First-principles data

- magnesium beryllium selenide (MgBe₂Se₃) [Cc], temperature: 300, mass of: Mg, mass: 65.4: Boltzmann equation in r2SCAN, with Mg's mass set to 65.4 Tr(κph)/3 at T = 300 K from the phonon Boltzmann equation at the r2SCAN level, with one atomic species assigned a different mass 12.67 W/(m·K), lattice thermal conductivity along the most conductive direction at 300 K (BTE, r2SCAN, atomic mass of one element changed) 13.06 W/(m·K), lattice thermal conductivity along the least conductive direction at 300 K (BTE, r2SCAN, one element's atomic mass modified) 12.40 W/(m·K), κL,max/κL,min at 300 K (r²SCAN, BTE, mass of one element modified) 1.05, isotopically pure average lattice thermal conductivity at 300 K (r2SCAN, BTE, one element's mass changed) 13.54 W/(m·K), mean phonon Γ/ω at 300 K (r2SCAN BTE, atomic mass of one species altered) 0.68 %
- Al1 Ge1 O3 [P-31m]: HSE06 300 K lattice thermal conductivity (LTC) along a from the Peierls–Boltzmann equation using HSE06 50.64 W/(m·K), κph,b (300 K, HSE06 BTE) 50.64 W/(m·K), HSE06 κph(300 K) along the crystallographic c axis from the Peierls–Boltzmann equation 33.86 W/(m·K), cutoff MFP giving half of the total lattice thermal conductivity at 300 K by the BTE with the HSE06 hybrid functional 218.1 nm, mean lattice contribution to the thermal conductivity at 300 K with all elements monoisotopic (Boltzmann equation, HSE06) 46.74 W/(m·K), four-phonon scattering fraction for heat-carrying phonons at 300 K (BTE, HSE06) 2.0 %